Calculated properties

With scalar-relativistic ωB97M-V, we obtain for an isolated pair of neutral Cu and Mo atoms (lowest electronic state found, classical scattering by the repulsive part of the potential, by centre-of-mass energy) (remark: not checked against measurements) a momentum-transfer cross section (at 100 eV) of 3.90 Å², a momentum-transfer cross section (at 300 eV) of 2.45 Å², a momentum-transfer cross section (at 1000 eV) of 1.38 Å² and a momentum-transfer cross section (at 3000 eV) of 0.749 Å². With RPBE//rev-vdW-DF2, we obtain for the reaction SiFI* → SiI* + F* on Si-terminated MnP-type RhSi(011) (axes b < a < c) (remark: not checked against measurements) a reaction energy (each species adsorbed separately) of -0.19 eV. Calculations on polar o-Hf0.5Zr0.5O2 with 6.25% of the cations replaced by Eu and 1.56% of the O sites left vacant as compensation (stress-free, one quasi-random Hf15Zr15Eu2O63 cell) with r²SCAN yield a mean static permittivity (at fixed strain) of 23.9, a static permittivity along the long axis a (at fixed strain) of 20.6, a static permittivity along b (at fixed strain) of 25.3 and a static permittivity along the polar axis c (at fixed strain) of 25.8. With r²SCAN, we obtain for a Ga atom (bonded to 4 O; to 5 O without the defect; 2.09 Å from the defect) at an O vacancy (charge +2; the missing O was bonded to 1 Ga and 3 Zn; nearest metals Ga at 2.1 Å, Zn at 2.2 Å, Zn at 2.4 Å, Zn at 3.1 Å and Zn at 3.1 Å) in amorphous Ga-Zn mixed oxide with a molar Ga-to-Zn ratio of 1:2 (remark: not checked against measurements; a learned potential made the glass; without the cell's charged background, about 0.2 eV higher per unit of positive charge; with the core hole its sign may differ) an initial-state Ga 1s binding-energy shift (relative to its element's mean in the defect-free film) of 0.57 eV and an initial-state Ga 1s binding-energy shift (relative to the same atom without the defect) of 0.42 eV.